First-principles data

hexagonal intermetallic LaMgGa [P-62m]
functional: DFT-r2SCAN
enthalpy of formation: -0.5 eV atom⁻¹

hexagonal intermetallic Hf2OsAl3 [P6_3/mmc]
functional: DFT-r2SCAN
average formation energy E_f for a vacancy set: 2.29 eV

Fe2Co [I4/mmm], (110) surface, slab: large
functional: RPBE
energy of nitrogen adsorption with the revised Perdew–Burke–Ernzerhof (RPBE) functional: -0.63 eV

Na2HgTe [Fm-3m]
functional: r2SCAN+rVV10
theoretical density: 5.81 g/cc
formation energy ΔEcp relative to the most competing phases: 69 meV per atom
cohesive energy: 2.14 eV atom⁻¹

monoclinic KTi2NbN4 (potassium titanium niobium nitride) [P2_1/m]
functional: DFT-r2SCAN
modulus of rigidity: 114 GPa
E: 284 GPa

tetragonal Mg4MnO4N [I4/mmm]
functional: r2SCAN+rVV10
largest atom-resolved magnetic moment: 3.41 μ_B
magnetic polarization J: 0.00 T
Fermi-level spin polarization magnitude: 0.00 %
energy by which FM order is favored over the best competing order: -124 meV per magnetic atom

rhombohedral AcSi3 (actinium silicide) [R-3m], (01-15) face
functional: DFT-r2SCAN
surface formation energy: 0.5 J m-2

cubic intermetallic ZrPd3 [Pm-3m]
functional: DFT-PBEsol
modulus of rigidity: 89 GPa
E: 233 GPa

cubic Mo4SiSe8 [F-43m]
functional: DFT-r2SCAN
electronic contribution to the dielectric constant from r2SCAN: 11.74

cubic ZnAl7As8 (zinc aluminum arsenide) [F-43m]
functional: DFT-r2SCAN
enthalpy of formation: -0.5 eV atom⁻¹

rhombohedral ordered Hg0.5Cd0.5Te0.5Se0.5 [R3m]
functional: r2SCAN+rVV10, harmonic
min. optical phonon freq. at Γ (DFT-r2SCAN, neg. if imag.): 22 cm-1
ω_max(Γ) (r2SCAN, no LO-TO splitting): 162 cm-1
lowest cell-doubling phonon frequency (r2SCAN, negative if imaginary): 9 cm-1
softest unstable phonon frequency calculated with the r2SCAN functional (negative, or 0 if there is none): 0 cm-1
max. phonon freq. (r2SCAN): 175 cm-1
r2SCAN phonon frequency averaged over all modes: 101 cm-1

Sc2TiN3 [I4/mmm]
functional: DFT-r2SCAN
enthalpy of formation: -2.1 eV atom⁻¹